First-principles data

With DFT (r2SCAN), we obtain for a substitutional Zn impurity at the Cu site (Zn_Cu) in MgScCu2 (P4/mmm) (1/16 substitution) a lattice constant a of 3.198 Å, a lattice constant c of 6.399 Å, a mean distance from the doped site to its 8 nearest neighbours of 2.809 Å and a change in volume per atom of 0.694 %.
Calculations on K3CaHP2O8 (C2/m) with DFT (r2SCAN) yield a lattice constant a of 9.878 Å, a lattice constant b of 5.726 Å and a lattice constant c of 7.395 Å.
Calculations on a substitutional Mo impurity at the W site (Mo_W) (next to 6 S) in WSSe (P-6m2) (1/8 substitution) with r2SCAN+D3(BJ) yield a lattice constant a of 3.232 Å, a lattice constant c of 12.73 Å, a mean distance from the doped site to its 6 nearest neighbours of 2.423 Å and a change in volume per atom of -0.050 %.
With DFT (r2SCAN), we obtain for a substitutional Ti impurity at the Nb site (Ti_Nb) in Ta3NbMo4 (P4/mmm) (1/4 substitution) a lattice constant a of 4.543 Å, a lattice constant c of 6.425 Å, a mean distance from the doped site to its 8 nearest neighbours of 2.784 Å and a change in volume per atom of -0.396 %.
With DFT (r2SCAN), we obtain for a substitutional Ni impurity at the Al site (Ni_Al) in ZnAl2O4 spinel (Fd-3m) (1/16 substitution) a lattice constant a of 8.085 Å, a mean distance from the doped site to its 6 nearest neighbours of 1.964 Å and a change in volume per atom of 0.232 %.
Calculations on a sheet of In2TeS with DFT (r2SCAN) yield a lattice constant a of 4.123 Å and a height between the outermost atoms of 5.298 Å.
Calculations on a substitutional As impurity at the S site (As_S) (site 2 of 2) in Mo2STe3 (P3m1) (1/6 substitution) with r2SCAN+rVV10 yield a lattice constant a of 3.458 Å, a lattice constant c of 27.28 Å, a mean distance from the doped site to its 3 nearest neighbours of 2.550 Å and a change in volume per atom of 0.220 %.
Calculations on AgIn3Sb2Te2 (P-4m2) with DFT (r2SCAN) yield a lattice constant a of 4.608 Å and a lattice constant c of 13.06 Å.
With DFT (r2SCAN), we obtain for a substitutional Sb impurity at the Bi site (Sb_Bi) in Au4In7Bi (P-43m) (1/4 substitution) a lattice constant a of 6.637 Å, a mean distance from the doped site to its 10 nearest neighbours of 3.148 Å and a change in volume per atom of -0.415 %.
With DFT (r2SCAN), we obtain for a substitutional Zn impurity at the Al site (Zn_Al) (site 6 of 6) in Al6N2P3As (Cm) (1/18 substitution) a lattice constant a of 13.67 Å, a lattice constant b of 3.553 Å, a lattice constant c of 8.565 Å, a mean distance from the doped site to its nearest neighbour of 2.044 Å and a change in volume per atom of -0.387 %.
Calculations on Si substituting for C (site 1 of 3) in EuH2C2O6 (Amm2) (1 in 8) with DFT-PBEsol yield a lattice constant a of 4.849 Å, a lattice constant b of 15.62 Å, a lattice constant c of 7.920 Å, a mean distance from the doped site to its 2 nearest neighbours of 1.556 Å and a change in volume per atom of 2.945 %.
With DFT (r2SCAN), we obtain for K4CdBr6 (R-3c) a lattice constant a of 12.76 Å and a lattice constant c of 15.66 Å.
With DFT (r2SCAN), we obtain for a substitutional Hf impurity at the Zr site (Hf_Zr) in ZrTiIr (C2/m) (1/12 substitution) a lattice constant a of 8.978 Å, a lattice constant b of 5.370 Å, a lattice constant c of 5.506 Å, a mean distance from the doped site to its 16 nearest neighbours of 3.136 Å and a change in volume per atom of -0.159 %.
Calculations on Zn substituting for Mg (site 4 of 5) in Mg12In3Ga (P4/mmm) (1 in 48) with DFT (r2SCAN) yield a lattice constant a of 4.392 Å, a lattice constant c of 17.87 Å, a mean distance from the doped site to its 12 nearest neighbours of 3.090 Å and a change in volume per atom of -0.635 %.
Calculations on Sc3Ir2Cu (P2/m) with DFT (r2SCAN) yield a lattice constant a of 4.602 Å, a lattice constant b of 3.167 Å, a lattice constant c of 7.283 Å, a density of 9.609 g/cm³, a mean distance to the nearest neighbour of 2.787 Å and a mean distance from Ir to its 8 nearest neighbours of 2.790 Å.
With DFT-PBEsol, we obtain for a substitutional Bi impurity at the Se site (Bi_Se) in Hg3Se2Cl2 (I213) (1/8 substitution) a lattice constant a of 9.192 Å, a mean distance from the doped site to its 3 nearest neighbours of 2.773 Å and a change in volume per atom of 3.269 %.